Simulation summary

compound  space group  system  theory  remark  result
La2Ti4O11  C2/c  -  r2SCAN  -  isochoric specific heat at 298 K 0.498 J/(g K)
B20 manganese monosilicide  P2_13  -  r2SCAN  -  mean on site force constant (Mn) 208 N/m; mean on site force constant (Si) 166 N/m
actinium bromide  P6_3/m  at 600 K  r²SCAN+rVV10  -  frequency below which heat is carried (50%) 32 cm-1; frequency below which heat is carried (90%) 100 cm-1
Ba2Cu2NiF12  P-1  at 300 K  r²SCAN+U  -  lattice thermal conductivity 1.9 W/(m K); isotopically pure lattice thermal conductivity 1.9 W/(m K); lattice thermal conductivity in 100 nm grains 1.6 W/(m K); lattice thermal diffusivity 0.70 mm²/s; isochoric heat capacity 2.70 MJ/(m³ K); heat capacity weighted anharmonic linewidth percent of frequency 2.9
2H-molybdenum diselenide  -  -  r²SCAN+rVV10  -  mean phonon frequency (Mo) 233 cm-1; mean phonon frequency (Se) 189 cm-1
EuFeTeO6  P-31c  at 300 K  r²SCAN+U  -  lattice thermal conductivity 5.8 W/(m K); isotopically pure lattice thermal conductivity 5.8 W/(m K); lattice thermal conductivity in 100 nm grains 4.3 W/(m K); lattice thermal diffusivity 2.4 mm²/s; isochoric heat capacity 2.44 MJ/(m³ K); heat capacity weighted anharmonic linewidth percent of frequency 1.5
Y2As4O9  P-1  -  r2SCAN  -  isochoric specific heat at 298 K 0.466 J/(g K)
gittinsite (CaZrSi2O7)  -  -  r2SCAN  signs depend on the cell's orientation  piezoelectric strain coefficient (d14) 6.0 pC/N; piezoelectric strain coefficient (d16) 5.0 pC/N; piezoelectric strain coefficient (d21) 1.0 pC/N; piezoelectric strain coefficient (d22) -0.4 pC/N; piezoelectric strain coefficient (d23) -1.5 pC/N; piezoelectric strain coefficient (d25) 1.4 pC/N